First-principles data

Formula	Space group	System	Functional	Remark	Density of states within about 0.4 eV of the Fermi level [states/eV per atom]
Hf$_{3}$InN$_{2}$	P6$_{3}$/mmc, No. 194	-	v2-sregTM	-	0.434
Mo1 Pt3 Ru3 Ta1	P-6m2, no. 187	Ni dopant on a Ru site, 1 in 9	r²SCAN+rVV10	-	0.602
InSb-IV	Cmcm	Na substituting for In (site 1 of 2), 1 in 12	SG4	doubtful	0.374
NbMoCN	P-6m2, No. 187	neutral vacant molybdenum site, simulation box of 32 atoms	r²SCAN+SOC	-	0.405
Mg$_{4}$Ru$_{2}$IrAu	C2/m, No. 12	-	optB88-vdW	doubtful: the average over energy may be far from the value at the Fermi level itself, and can even change the other way	0.975
Cu2SbTe3	Cc	-	DFT-HSE06	-	0.431
Ti2TaSi6	C222	-	OFR2	-	0.308
ScPtGa	P31m	Hg substituting for Ga, 1 in 9	DFT-HSE06	-	0.471
Ti$_{5}$ZnSb$_{2}$	I4/mcm, No. 140	-	SOGGA	-	1.038
BaMg$_{2}$AuSi	I4mm, No. 107	cadmium substitutional on gold, on 1 of 5 sublattice sites	DFT-r2SCAN	-	0.389
Ta$_{5}$VNi$_{2}$	P-4m2, No. 115	-	DFT-HSE06	-	0.756
Ti$_{5}$Rh$_{3}$	P6$_{3}$/mcm, No. 193	zirconium substitutional on titanium (8-fold site), on 1 of 20 sublattice sites	MS-PBEl	-	1.065